DFT results

According to rigid-ion Morse (force field), Al4 Ca1 O10 Sr3 in P1 has a bulk modulus B of 113 GPa.
At the HISS level, the (100) facet of As4 Hg2 Si1 Sn1 in I-4 (12.0 Å thick) shows a calculated minimum direct band gap of 1.334 eV.
According to r2SCAN, a neutral Pt-on-Y antisite in YPtAuIn in F-43m (32-atom cell) has an electronic DOS in a window of about ±0.4 eV centered on the Fermi energy of 0.419 states/eV per atom.
According to LDA, Ge4 Ni1 Ru1 in I4/mcm has a formation energy of -0.22 eV atom⁻¹.
According to BEEF-vdW, a neutral Al vacancy (12-fold site) in ZrCu4Al8 in Immm (26-atom cell) has an electronic DOS in a window of about ±0.4 eV centered on the Fermi energy of 0.292 states/eV per atom.
At the r2SCAN level, Zr2Zn3Al3 in Pmmm shows a unit-cell edge length a of 4.051 Å, a b of 4.077 Å and a unit cell dimension c of 8.047 Å.
According to HSE06, Se<sub>N</sub> (next to 2 Hf, 2 Nb and 2 Ti) in Hf1 N4 Nb1 Ti2 in Cmmm (1 of 16 replaced) has a ΔE<sub>sub</sub> of 4.31 eV.
According to HSE06, Na2Cd2AsP in P-4m2 has a mean atomic volume of 22.6 Å³/atom.
According to HSE06, the (100) facet of Cd1 S1 Te2 Zn2 in I-4m2 (6.3 Å thick) has a calculated electronic band gap of 1.94 eV.
At the r2SCAN level, CdZnSi2As4 in I-4 shows a stiffness matrix element C33 of 103.5 GPa, a stiffness matrix element C44 of 54.31 GPa, a Poisson's ratio (Hill) of 0.262, an isotropic aggregate V<sub>P</sub> of 5.090 km s⁻¹, a polycrystalline transverse sound velocity of 2.891 km s⁻¹ and a Θ<sub>D</sub> (elastic) of 337.9 K.
At the HSE06 level, the (110) surface of Rh2NiAl3 in P4/mmm (8.4 Å film) shows a calculated electronic band gap of 0.00 eV.
According to LDA, the (010) facet of FeSb<sub>2</sub> (iron diantimonide) in Pnnm (16.1 Å thick) (remark: doubtful: it includes the strain energy of another functional's geometry) has a surface formation energy of 1.37 J/m2.
At the r2SCAN level, Pb substituting for Sn in pyrite-type SnO2 in Pa-3 (1 in 8) shows a unit-cell edge length a of 5.133 Å, an average distance from the impurity site to the 6 nearest atoms of 2.167 Å and a per-atom volume change ΔV/V<sub>0</sub> of 1.898 %.
At the PBEsol+DMFT level, the (11-20) surface of Co4Pt2Cu in R-3m (5.2 Å film) shows a highest long-lived on-site d-electron moment in the paramagnetic (PM) phase of 1.566 μ_B, a max. instantaneous d moment of 1.863 μ_B and a quasiparticle mass renormalization of 3.621.
At the vdW-DF level, the (110) facet of Co2 Ga1 Ir1 in F-43m (8.2 Å thick) shows a magnetization M of 0.89 μ_B/atom.
According to PBEsol, Ag1 Al1 Cd2 S4 in I-42m has a formation energy of -0.71 eV atom⁻¹.